First-principles data

Calculations on tetragonal RhPt in #123 with DFT-r2SCAN yield a main component Vzz of the EFG tensor at Rh of -0.23 ×10²¹ V/m², a main component Vzz of the EFG tensor at Pt of 0.90 ×10²¹ V/m² and a Pt-site field-gradient asymmetry parameter of 0.00. Calculations on C15 NaPt2 with DFT-r2SCAN yield a main component Vzz of the EFG tensor at Pt of -17.4 ×10²¹ V/m² and a Pt-site field-gradient asymmetry parameter of 0.00. With DFT-r2SCAN, we obtain for tetragonal Mg4IrAu3 in #123 a main component Vzz of the EFG tensor at Ir of 9.08 ×10²¹ V/m², an Ir-site field-gradient asymmetry parameter of 0.00, an absolute value of eQV_zz/h at the iridium nucleus of 179 MHz and a highest zero-field quadrupole resonance frequency of the Ir nuclei of 89.6 MHz. With DFT-r2SCAN, we obtain for CaLaPt2Ga2 in P-3m1 a main component Vzz of the EFG tensor at Pt of 33.5 ×10²¹ V/m² and a Pt-site field-gradient asymmetry parameter of 0.00. With r2SCAN+rVV10, we obtain for tetragonal MgHgCd2S4 in #121 a main component Vzz of the EFG tensor at Hg of 2.96 ×10²¹ V/m² and a Hg-site field-gradient asymmetry parameter of 0.00. Calculations on Hf3CoIrCuAl3 in P-6 with DFT-r2SCAN yield a main component Vzz of the EFG tensor at Hf of 19.4 ×10²¹ V/m², an absolute value of eQV_zz/h at the hafnium nucleus of 1582 MHz and a highest zero-field quadrupole resonance frequency of the Hf nuclei of 339 MHz. Calculations on tetragonal LaMg2AuGe in #107 with DFT-r2SCAN yield a main component Vzz of the EFG tensor at Au of -16.8 ×10²¹ V/m², an Au-site field-gradient asymmetry parameter of 0.00, an absolute value of eQV_zz/h at the gold nucleus of 223 MHz and a highest zero-field quadrupole resonance frequency of the Au nuclei of 111 MHz. Calculations on Sr8NiRh2 in P-1 with DFT-r2SCAN yield a main component Vzz of the EFG tensor at Ni of -2.07 ×10²¹ V/m², a Ni-site field-gradient asymmetry parameter of 0.91, an absolute value of eQV_zz/h at the nickel nucleus of 8.12 MHz, a highest zero-field quadrupole resonance frequency of the Ni nuclei of 4.58 MHz, a main component Vzz of the EFG tensor at Rh of -3.45 ×10²¹ V/m² and a Rh-site field-gradient asymmetry parameter of 0.43. Calculations on tetragonal Pd6AuZn2 in #136 with DFT-r2SCAN yield a main component Vzz of the EFG tensor at Au of -9.93 ×10²¹ V/m², an Au-site field-gradient asymmetry parameter of 0.11, an absolute value of eQV_zz/h at the gold nucleus of 131 MHz and a highest zero-field quadrupole resonance frequency of the Au nuclei of 65.8 MHz. With DFT-r2SCAN, we obtain for tetragonal TaRu2Au in #123 a main component Vzz of the EFG tensor at Au of -0.58 ×10²¹ V/m², an Au-site field-gradient asymmetry parameter of 0.00, an absolute value of eQV_zz/h at the gold nucleus of 7.67 MHz and a highest zero-field quadrupole resonance frequency of the Au nuclei of 3.84 MHz. With DFT-r2SCAN, we obtain for tetragonal LaIrSiP in #129 a main component Vzz of the EFG tensor at Ir of 0.66 ×10²¹ V/m² and an Ir-site field-gradient asymmetry parameter of 0.00. With DFT-r2SCAN, we obtain for VRhIr2 in Cmcm a main component Vzz of the EFG tensor at Ir of -7.45 ×10²¹ V/m², an Ir-site field-gradient asymmetry parameter of 1, an absolute value of eQV_zz/h at the iridium nucleus of 147 MHz and a highest zero-field quadrupole resonance frequency of the Ir nuclei of 84.8 MHz. Calculations on tetragonal RhPd6Pt in #123 with DFT-r2SCAN yield a main component Vzz of the EFG tensor at Pt of -1.04 ×10²¹ V/m² and a Pt-site field-gradient asymmetry parameter of 0.00. With DFT-r2SCAN, we obtain for hexagonal LaIr3Si2 in #191 a main component Vzz of the EFG tensor at Ir of 10.0 ×10²¹ V/m² and an Ir-site field-gradient asymmetry parameter of 0.62. Calculations on Sr8Zn2Ga in C2/m with DFT-r2SCAN yield a main component Vzz of the EFG tensor at Zn of -2.08 ×10²¹ V/m², a Zn-site field-gradient asymmetry parameter of 0.83, an absolute value of eQV_zz/h at the zinc nucleus of 6.14 MHz, a highest zero-field quadrupole resonance frequency of the Zn nuclei of 1.67 MHz, a main component Vzz of the EFG tensor at Ga of 3.15 ×10²¹ V/m² and a Ga-site field-gradient asymmetry parameter of 0.59. Calculations on La2Au6Ga in P-3m1 with DFT-r2SCAN yield a main component Vzz of the EFG tensor at Au of -9.08 ×10²¹ V/m² and an Au-site field-gradient asymmetry parameter of 0.59. Calculations on orthorhombic BaIrGe2 in #63 with DFT-r2SCAN yield a main component Vzz of the EFG tensor at Ir of 16.1 ×10²¹ V/m² and an Ir-site field-gradient asymmetry parameter of 0.51. Calculations on Gd2HgPb3 in Cmmm with DFT-r2SCAN yield a main component Vzz of the EFG tensor at Hg of -12.4 ×10²¹ V/m² and a Hg-site field-gradient asymmetry parameter of 0.77. With DFT-r2SCAN, we obtain for orthorhombic AuAs3 in #25 a main component Vzz of the EFG tensor at Au of 7.10 ×10²¹ V/m², an Au-site field-gradient asymmetry parameter of 0.04, an absolute value of eQV_zz/h at the gold nucleus of 93.9 MHz and a highest zero-field quadrupole resonance frequency of the Au nuclei of 47.0 MHz. Calculations on hexagonal Zr4AuZnC2 in #187 with DFT-r2SCAN yield a main component Vzz of the EFG tensor at Au of -24.6 ×10²¹ V/m², an Au-site field-gradient asymmetry parameter of 0.00, an absolute value of eQV_zz/h at the gold nucleus of 325 MHz and a highest zero-field quadrupole resonance frequency of the Au nuclei of 162 MHz. Calculations on rhombohedral CoNi2AuAl4 in #166 with DFT-r2SCAN yield a main component Vzz of the EFG tensor at Au of 3.42 ×10²¹ V/m², an Au-site field-gradient asymmetry parameter of 0.00, an absolute value of eQV_zz/h at the gold nucleus of 45.3 MHz and a highest zero-field quadrupole resonance frequency of the Au nuclei of 22.6 MHz. With DFT-r2SCAN, we obtain for hexagonal Zr4AuGeC2 in #187 a main component Vzz of the EFG tensor at Au of -29.7 ×10²¹ V/m², an Au-site field-gradient asymmetry parameter of 0.00, an absolute value of eQV_zz/h at the gold nucleus of 393 MHz and a highest zero-field quadrupole resonance frequency of the Au nuclei of 196 MHz. With r2SCAN+rVV10, we obtain for monoclinic K2U2NpS6 in #12 a main component Vzz of the EFG tensor at K of -1.39 ×10²¹ V/m², a K-site field-gradient asymmetry parameter of 0.05, an absolute value of eQV_zz/h at the potassium nucleus of 2.02 MHz and a highest zero-field quadrupole resonance frequency of the K nuclei of 1.01 MHz. With DFT-r2SCAN, we obtain for SrPtGe in P-6m2 a main component Vzz of the EFG tensor at Pt of 22.1 ×10²¹ V/m² and a Pt-site field-gradient asymmetry parameter of 0.00.